Calculated properties

Compound	Method	Remark	Downhill hop rate across the step edge, per path, 25 °C [s⁻¹]	Downhill hop rate across the step edge, per path, 100 °C [s⁻¹]	Downhill hop rate across the step edge, per path, 250 °C [s⁻¹]	Downhill hop rate across the step edge, per path, 400 °C [s⁻¹]
isolated Al adatom at the A-type step (square microfacet) of Rh(111)	transition-state theory on RPBE with PBEsol's prefactor	the same calculation in r2SCAN+rVV10 missed its lab check on barriers	290000	7.6e+06	3.2e+08	2.5e+09
isolated Cu adatom at the A-type step (square microfacet) of Pd(111)	transition-state theory on RPBE with PBEsol's prefactor	the same calculation in r2SCAN+rVV10 missed its lab check on barriers; the slab's magnetism may be an artefact	240000	6.1e+06	2.4e+08	1.9e+09